Calculated properties

| Formula | Symmetry | Theory | Result |
|---|---|---|---|
| Al3SrLiN4 | P-1, #2 | r2SCAN | Al–N nearest-neighbor distance 1.86 Å; Li–N nearest-neighbor distance 1.98 Å; Sr–N nearest-neighbor distance 2.64 Å |
| InFeNaF6 | P42nm, #102 | r²SCAN+U | Fe–F nearest-neighbor distance 2.04 Å; In–F nearest-neighbor distance 2.07 Å; Na–F nearest-neighbor distance 2.19 Å |
| InRb2P2S7 | C2/m, #12 | r²SCAN+rVV10 | P–S nearest-neighbor distance 1.98 Å; In–S nearest-neighbor distance 2.55 Å; Rb–S nearest-neighbor distance 3.33 Å |
| Tl2SbF5 | Cmcm, #63 | r²SCAN+rVV10 | Sb–F nearest-neighbor distance 1.97 Å; Tl–F nearest-neighbor distance 2.69 Å |
| C12H14Cl2 | P21/c, #14 | r²SCAN+rVV10 | C–H nearest-neighbor distance 1.09 Å; minimum C–C interatomic distance 1.35 Å; C–Cl nearest-neighbor distance 1.73 Å |
| Sn3RuLa4 | Pmm2, #25 | r2SCAN | La–Ru nearest-neighbor distance 2.30 Å; Ru–Sn nearest-neighbor distance 2.92 Å; minimum Sn–Sn interatomic distance 2.95 Å; La–Sn nearest-neighbor distance 3.19 Å |
| Mg2Ca5Ba | Immm, #71 | r2SCAN | Ca–Mg nearest-neighbor distance 3.55 Å; Ba–Mg nearest-neighbor distance 4.01 Å |
| GaPtPdLa | P-6m2, #187 | r2SCAN | Pt–Ga nearest-neighbor distance 2.60 Å; Pd–Ga nearest-neighbor distance 2.67 Å; La–Pt nearest-neighbor distance 3.04 Å |